| Crystal | Symmetry | Theory | Result | experiment |
|---|---|---|---|---|
| InPuO4(OH)2 | P-1 | hybrid DFT (HSE06) | computed minimum direct band gap 3.10 eV | - |
| Tl2SrMgF6 | #12 | DFT (r2SCAN) | computed minimum direct band gap 4.70 eV; computed band gap with SOC 4.43 eV | - |
| CaLa2CrO6 | P-1 | hybrid DFT (HSE06) | computed minimum direct band gap 2.59 eV | - |
| Ca3AlSb3 | Cmce | r2SCAN+rVV10 | computed minimum direct band gap 0.70 eV; computed band gap with SOC 0.52 eV | Ca3AlSb3 (Pnma): band gap 0.65 eV |